* cubic MgZnSc4O8 (space group No. 216), +1.2% uniaxial strain along [001]: rigid-ion Morse (force field) E_strained − E_unstrained 0.859 meV per atom, uniaxial stress (+ tensile, − compressive) 1.964 GPa
* rhombohedral CaGa2As2 (space group No. 166), +1% uniaxial strain along [11-20]: PET-OMAD-S (machine-learned potential) E_strained − E_unstrained 0.645 meV per atom, uniaxial stress (+ tensile, − compressive) 0.925 GPa
* alpha-CuInSe2, +1% biaxial strain in the (001) plane, other dimensions held: GGA-PBEsol E_strained − E_unstrained 1.796 meV per atom, direction-averaged in-plane stress σip (positive for tension) 1.277 GPa
* orthorhombic WMoO6 (space group No. 38), +3% uniaxial strain along [010]: DFT-LDA E_strained − E_unstrained 5.277 meV per atom, uniaxial stress (+ tensile, − compressive) 4.056 GPa
* CaZnCl4, sheet, +1.5% biaxial strain in its plane: PET-OMat-S (machine-learned potential) E_strained − E_unstrained 2.301 meV per atom, mean in-plane stress (σxx + σyy)/2 (negative in compression) 0.556 N/m
* hexagonal TaWO4 (space group No. 187), +1.5% biaxial strain in the (0001) plane, other dimensions held: rVV10 (remark: doubtful) E_strained − E_unstrained 9.892 meV per atom
* A-type Y2O3 (space group No. 164), +0.5% biaxial strain in the (0001) plane: PET-OMat-S (machine-learned potential) E_strained − E_unstrained 0.578 meV per atom, direction-averaged in-plane stress σip (positive for tension) 1.320 GPa
* monoclinic SiGe (space group No. 8), +2.25% shear strain between [001] and [010]: SevenNet-0 (machine-learned potential) E_strained − E_unstrained 0.984 meV per atom, tangential stress 0.642 GPa
* trigonal CsKHfF6 (space group No. 156), +2.4% biaxial strain in the (0001) plane, other dimensions held: PET-OMat-S (machine-learned potential) E_strained − E_unstrained 3.257 meV per atom, direction-averaged in-plane stress σip (positive for tension) 1.058 GPa
* orthorhombic Fe3Co2Ni7 (space group No. 25), +3.6% biaxial strain in the (001) plane: MACE-MPA-0 (machine-learned potential) E_strained − E_unstrained 19.34 meV per atom, direction-averaged in-plane stress σip (positive for tension) 7.033 GPa
* tetragonal Hg4S3Te (space group No. 121), +2.4% biaxial strain in the (001) plane, other dimensions held: GGA-PBE E_strained − E_unstrained 10.09 meV per atom, direction-averaged in-plane stress σip (positive for tension) 2.139 GPa
* monoclinic PdCrO2 (space group No. 12), -3% uniaxial strain along [010]: MACE-MPA-0 (machine-learned potential) E_strained − E_unstrained 5.962 meV per atom, uniaxial stress (+ tensile, − compressive) -5.339 GPa
* hexagonal WMoSe4 (space group No. 187), +1.5% biaxial strain in the (0001) plane: PET-MAD-S 1.6+D3(BJ) (machine-learned potential) E_strained − E_unstrained 5.823 meV per atom, direction-averaged in-plane stress σip (positive for tension) 2.916 GPa
* monoclinic Fe2Co3Ni (space group No. 8), +0.75% biaxial strain in the (100) plane: EAM (force field) E_strained − E_unstrained 0.901 meV per atom, direction-averaged in-plane stress σip (positive for tension) 1.685 GPa
* tetragonal BaSrTi2O6 (space group No. 99), +3% biaxial strain in the (001) plane, other dimensions held: CHGNet 0.3.0 (machine-learned potential) E_strained − E_unstrained 24.65 meV per atom, direction-averaged in-plane stress σip (positive for tension) 9.492 GPa
* monoclinic SnSi2CGe2 (space group No. 8), -1.2% biaxial strain in the (001) plane: GGA-PBE E_strained − E_unstrained 2.808 meV per atom, direction-averaged in-plane stress σip (positive for tension) -1.786 GPa